At the a collision-limit estimate on ωB97M(2)//PBE0-D3(BJ) level, the gas-phase reaction Ag(hfac)(NMe3) → Ag(hfac) + NMe3 (hfac: hexafluoroacetylacetonato) (remark: not checked against measurements) shows a log10 of the upper limit to the high-pressure-limit rate constant (s⁻¹) at 200 °C of 4.9, a log10 of the upper limit to the high-pressure-limit rate constant (s⁻¹) at 300 °C of 7.3 and a log10 of the upper limit to the high-pressure-limit rate constant (s⁻¹) at 400 °C of 8.9.
At the r²SCAN ΔSCF on r²SCAN+rVV10 geometries level, an O atom (bonded to 3 Pt of the surface) of the adsorbed product of the step MoO2Cl2 → MoOCl2* + O* on pristine Pt(111) (θ = 0.94 nm⁻²) (remark: not checked against measurements; the program warned about the relaxation's electronic state; the product may have lower forms) shows a chemical shift of the oxygen 1s binding energy relative to oxygen bonded to molybdenum in MoO2Cl2 vapour, corrected by adding the work function of the adsorbate-free surface of -2.72 eV, an O 1s XPS shift due to initial-state effects, relative to Mo-bound O in MoO2Cl2 vapor, after adding the work function of the surface without adsorbate of 0.99 eV and a core-hole screening part of the O 1s CLS relative to O bonded to Mo in an isolated MoO2Cl2 molecule, with the pre-adsorption surface work function added to the binding energy of -3.71 eV.
According to harmonic transition-state theory on r²SCAN+rVV10//rev-vdW-DF2, CH3N* -> CH2N* + H* on δ-Ni2Si(100) with Ni termination, in the b < a < c setting (remark: the same calculation in rev-vdW-DF2 missed its lab check on barriers) has a log10 of the forward rate constant in s⁻¹ at 200 °C of 6.8, a log10 of the forward rate constant in s⁻¹ at 300 °C of 7.8, a log10 of the forward rate constant in s⁻¹ at 400 °C of 8.5 and a log10 of the reverse rate coefficient in s⁻¹ per surface site at 300 °C, for unit coverages of the reacting species of 8.8.
According to r²SCAN+rVV10, wurtzite GaN doped with 50% Sc on the cation sites (fully relaxed Ga24Sc24N48 supercell, one special quasi-random structure) has an average effective coordination number of Ga of 4.0, a mean Ga bond length of 1.966 Å, an average effective coordination number of Sc of 4.0, a mean Sc bond length of 2.087 Å, an average effective coordination number of N of 3.9 and a mean N bond length of 2.018 Å.
At the r²SCAN+rVV10 level, the polar Pca2₁ phase of Hf0.5Zr0.5O2 with 3.12 cat.% Sr and compensating vacancies on 1.56% of O sites ((111) film, +1% biaxial strain, one Zr16Hf15SrO63 SQS) shows an average effective coordination number of O of 3.3 and a mean O bond length of 2.142 Å.
At the HSE06 level, Zn_Mo point defect in suspended monolayer 2H-MoSe2 (remark: not checked against measurements) shows a neutral-state formation energy with hcp zinc and body-centred cubic molybdenum as the reference phases of 4.84 eV.
According to HSE06, a Be_Cu center in cuprite (Cu2O) (atoms exchanged with reservoirs of the pure elements) (remark: not checked against measurements) has a formation energy (EF = Eg/2) of -1.38 eV, a favored charge state for the Fermi level at the gap center of 1 e, an E_f(q = +1, EF = E_VBM) of -2.40 eV, an E_f(q = 0, EF = E_VBM) of -0.74 eV and an E_f(q = -1, EF = E_VBM) of 1.16 eV.
At the r²SCAN ΔSCF on r²SCAN+rVV10 geometries level, an F atom (bonded to Ga of the surface; F-surface Ga 1.76 Å) of reacted XeF2 (split into Xe (on Zn) and 2 × F (on Ga)) on clean amorphous InGaZnO4 surface (θ = 0.86 nm⁻²) (remark: its lab check passed, but had no case like this; one small patch, and a learned potential made the glass; other products may be lower) shows a F 1s core ionization energy (relative to the vacuum level of the surface with no adsorbate, calibrated using one experimental peak) of 690.33 eV.
According to scalar-relativistic CCSD(T), the Mg–Te pair (neutral atoms, isolated) (classical trajectories on the repulsive branch of the lowest potential curve found, at the stated c.m. energy) (remark: not checked against measurements) has a MTCS at 100 eV of 3.83 Å², a MTCS at 300 eV of 2.29 Å² and a MTCS at 1000 eV of 1.16 Å².
At the rev-vdW-DF2 level, the reaction Ir(EtCp)(chd)* → Ir(EtCp)* + chd* on Ir(211) (chd: 1,3-cyclohexadiene) (remark: this method missed its lab check; no saddle was found on the path) shows a proposed-path barrier height above the adsorbed initial state of 0.78 eV and an apparent barrier along the proposed path, referenced to the gas-phase reactant of -4.19 eV.
At the CCSD(T)//ωB97X-D3(BJ) level, the H-loss channel forming GeHBr2⁻ in DEA to gaseous GeH2Br2 (remark: not checked against measurements) shows a 0 K thermochemical limit for the reaction of 0.24 eV.
Measurements on Pt2Si (I4/mmm) find a work function of 5.6 eV. According to r²SCAN+rVV10//rev-vdW-DF2, the (101) surface plane of platinum silicide Pt2Si in I4/mmm, no. 139 (outer planes as cut: Pt/Pt/Si/Pt at depths of 0.0/1.7/2.5/3.3 Å, axes: 4.0 × 4.0 × 6.0 Å) (remark: not checked against measurements) has a work function Φ of 4.47 eV.
According to r²SCAN + dilute-defect thermodynamics, the zirconium silicide ZrSi2 in Cmcm, no. 63 (Si-rich by 0.2 at.%) (remark: this method missed its lab check on diffusion in compounds) has an effective activation energy for diffusion via Si vacancies along the b axis at 300 °C (formation + migration) of 3.25 eV and an effective activation energy for diffusion via Si interstitials along the b axis at 300 °C (formation + migration) of 3.62 eV.
At the a mean-field microkinetic model on rev-vdW-DF2 (worse than guessing on published processes) level, thermal RhSi ALD (first pulse: RhF6, second pulse: SiH3CH3, substrate: Si-terminated RhSi(011), prototype: MnP, axes: b < a < c) (doses: 10 Pa for 2 s then 100 Pa for 10 s, with 5 s purges) (remark: this model missed its lab check; some by-products' volatility is assumed; saturation is unsure, as dense layers rebuild the surface; by-products leave only because the model's crowding weakens their binding; self-limited growth, off the film's composition, with solid C favoured) shows a net Rh GPC at 200 °C of 5.0 atoms/nm² and a net Si GPC at 200 °C of 1.4 atoms/nm².
According to r2SCAN, a Zn atom (with a share of the trapped electrons; neighbours O at 1.99 and 2.01 Å; nearest metal Ga at 2.41 Å; 2.21 Å from the defect) at an O vacancy holding one H (charge -1; as H on metal; the missing O was bonded to 2 Ga and 2 Zn; nearest metals Zn at 1.9 Å, Ga at 2.1 Å, Ga at 2.1 Å, Zn at 2.2 Å and Zn at 3.2 Å) in amorphous Ga-Zn oxide (Ga:Zn = 1:1) (remark: such values missed their lab check; a learned potential made the glass; metals trap two of the electrons, and in HSE06 such forms are almost never as stable as charge +1) has a ⁶⁷Zn NMR quadrupolar coupling parameter C_Q of 46.0 MHz and an asymmetry parameter η of the electric field gradient tensor of 0.46.
According to ωB97M-V//ωB97X-D3(BJ), Cl atom loss from gas-phase SiH2Cl⁻ to give SiH2⁻ (remark: not checked against measurements) has a ΔE_diss(0 K) of 4.55 eV.
According to PBEsol, the solute Cd on the (111) surface of Pd in Fm-3m (unreconstructed, with the B step (close-packed, with a triangular microfacet), on the vicinal (332) surface with terraces 12.7 Å wide, one Cd per 8.2 Å of step, with Cd as an adatom on the terrace, in an hcp hollow) has a height h above the ideal (unrelaxed) terrace of 2.14 Å and a minimum Cd-Pd distance of 2.67 Å.
At the ωB97M-V/SMD//B3LYP-D4 level, the first transition state in the aqueous oxidation of the Ge-Si bond of GeH2(SiH3)-SiH3 (a cluster model of SiGe) by H2O2 (3 further explicit waters, etchant at 1 mol/L, multistep oxidation; at this point: Si-O forms and 2 H transfers) shows a Wiberg bond order between the central Ge and the leaving Si of 0.92, a central Ge atomic charge (IAO) of 0.01 e and a q_IAO(leaving Si) of 0.54 e.
At the ωB97M-V//ωB97X-D3(BJ) level, the gas-phase ion-pair formation e⁻ + ZrF4(NHMe2) → ZrF4⁻ + HNMe2⁺ + e⁻ (remark: not checked against measurements) shows a 0 K thermochemical limit for the reaction of 8.78 eV.
According to r2SCAN, an atom of sulfur in place of silicon at the coincidence boundary between Si-terminated (111) CoSi2 and Ta-terminated (0001) TaN of the WC structure type (substituting for Si 1.2 Å from the interface plane, one solute atom per 0.86 nm², matched at 7:12 surface cells, rotated by 10.9°, TaN strained by -2.2% and -2.2%) (remark: not checked against measurements; an idealized interface, with no sites tried inside the TaN) has an E_seg vs. substitutional solute in bulk CoSi2 (E_seg < 0: segregation favored) of -1.04 eV.
At the PBEsol + harmonic transition-state theory on rescaled r²SCAN geometries and vibrations level, P migration by the interstitial mechanism in Rh in Fm-3m (under 1 bar each of PH3 and H2, as if the solution stayed dilute and no compound formed) (remark: not checked against measurements; the small cell strains the saddle, raising its energy) shows a log10 permeability in atoms/(m·s) at 100 °C of -18.6, a log10 permeability in atoms/(m·s) at 400 °C of -0.1 and a log10 permeability in atoms/(m·s) at 800 °C of 8.7.
According to LC-ωPBE-D3(BJ)/SMD//B3LYP-D4, Si–O bond cleavage in Si(OH)F2-OSiH3 (SiO2 cluster model) by HO2⁻ in aqueous solution with the anion's O–O bond left intact (3 extra explicit H2O, [etchant] = 1 M, associative alternative to the lowest pathway found) (remark: this method missed its lab check) has a maximum Gibbs energy rise from the reactants or any minimum to a later transition state at 25 °C of 86.5 kJ/mol.
According to HSE06 on r²SCAN geometries, the 12 In atoms in a-InGaZnO (In:Ga:Zn = 1:3:2) (defect-free, melt-quenched sample 7) (remark: such values missed their lab check, which had only other elements; a learned potential made the glass) has a mean absolute C_Q(¹¹⁵In) (all sites) of 229 MHz, a mean absolute ¹¹⁵In C_Q of the 7 InO5 sites of 237 MHz and a mean absolute ¹¹⁵In C_Q of the 3 InO6 sites of 254 MHz.
At the r2SCAN level, amorphous indium gallium oxide (2:1 In:Ga) with one O replaced by F (charge -1, as a fluoride ion, with two electrons trapped near it, with F bonded to Ga at 1.88 Å, In at 2.22 Å, In at 2.64 Å) (remark: a learned potential made the glass) shows a highest defect-mode frequency in the harmonic, fixed-host approximation of 434 cm⁻¹ and a net atomic charge of that F from Bader analysis of -0.80 e.